First-principles data

crystal	space group	system	functional	remark	result	observed
Al₂Nb	P6/mmm, #191	-	PET-OMat-S (machine-learned potential)	-	lowest optical phonon at the zone centre (negative if imaginary) 104.5 cm⁻¹	-
AlRu₂P	P4/mmm, #123	-	PET-MAD-S 1.6 (machine-learned potential)	-	lowest optical phonon at the zone centre (negative if imaginary) 114.5 cm⁻¹	-
LuRbTe₂	R3̄m, #166	keeping the CsLuTe₂ lattice	r2SCAN meta-GGA	-	lowest optical phonon at the zone centre (negative if imaginary) 50.68 cm⁻¹; mean electronic relative permittivity 5.645; long-wavelength refractive index (mean over directions) 2.376; birefringence (extraordinary less ordinary index) -0.330	-
TiNbMn2	P4/mmm	-	DFT (PBEsol)	-	lowest optical phonon at the zone centre (negative if imaginary) 136.1 cm⁻¹	-
Al₃GaAsSb₃	P3m1, #156	uniaxial strain ε = +1.2% along [0001]	PET-OMAD-S (machine-learned potential)	-	lowest optical phonon at the zone centre (negative if imaginary) 42.28 cm⁻¹	-
CuAu-ordered AlGaN₂	-	shear strain of +2.25% between the [100] and [001] directions	r2SCAN meta-GGA	-	lowest optical phonon at the zone centre (negative if imaginary) 261.3 cm⁻¹; mean lattice thermal conductivity at 300 K 145.1 W/(m K); lattice thermal conductivity across the c axis at 300 K 157.8 W/(m K); lattice thermal conductivity along the c axis at 300 K 119.7 W/(m K); mean lattice thermal conductivity at 300 K with a single isotope of each element 155.2 W/(m K)	-
ZnK₃F₆	P1̄, #2	-3% isotropic strain within the (001) plane	PET-MAD-S 1.6 (machine-learned potential)	-	lowest optical phonon at the zone centre (negative if imaginary) 50.10 cm⁻¹	-
RhNaSe₂	R3̄m, #166	keeping the NaRhS₂ lattice	DFT (PBEsol)	-	lowest optical phonon at the zone centre (negative if imaginary) 179.7 cm⁻¹	-
Ni₂HfCa	P4/mmm, #123	-	PET-OMat-S (machine-learned potential)	-	lowest optical phonon at the zone centre (negative if imaginary) 89.98 cm⁻¹	-
Sr₄TeSe₃	R3̄m, #166	-	PET-OMat-S+D3(BJ) (machine-learned potential)	-	lowest optical phonon at the zone centre (negative if imaginary) 57.95 cm⁻¹	-
thortveitite (Sc2Si2O7)	C2/m	+3% biaxial strain in the (100) plane	r2SCAN meta-GGA	-	lowest optical phonon at the zone centre (negative if imaginary) 141.5 cm⁻¹; mean electronic relative permittivity 3.335; long-wavelength refractive index (mean over directions) 1.826	unstrained Sc2Si2O7 (thortveitite, C2/m): refractive index = 1.756 (single crystal, at 589 nm, least principal value)
Zn₃Cd₂MgO₆	P3m1, #156	-	DFT (PBEsol)	-	lowest optical phonon at the zone centre (negative if imaginary) 27.08 cm⁻¹	-
Bi₂Sr₃Se₆	R3̄m, #166	uniaxial strain ε = -1.5% along [11̄00]	MACE-MPA-0+D3(BJ) (machine-learned potential)	-	lowest optical phonon at the zone centre (negative if imaginary) 26.53 cm⁻¹	-
PtNi₃N	Pm3̄m, #221	-	r2SCAN meta-GGA	doubtful	lowest optical phonon at the zone centre (negative if imaginary) 128.9 cm⁻¹	-
magnesium cyanamide (MgCN₂)	P6₃/mmc, #194	-	DFT (PBEsol)	-	lowest optical phonon at the zone centre (negative if imaginary) 30.34 cm⁻¹; mean lattice thermal conductivity at 300 K 21.77 W/(m K); lattice thermal conductivity across the c axis at 300 K 21.62 W/(m K); lattice thermal conductivity along the c axis at 300 K 22.06 W/(m K); mean lattice thermal conductivity at 300 K with a single isotope of each element 22.36 W/(m K)	-
Zr3TiP2Te4	Pm	on the lattice of Zr3TiP2Se4	rVV10	-	lowest optical phonon at the zone centre (negative if imaginary) 85.59 cm⁻¹	-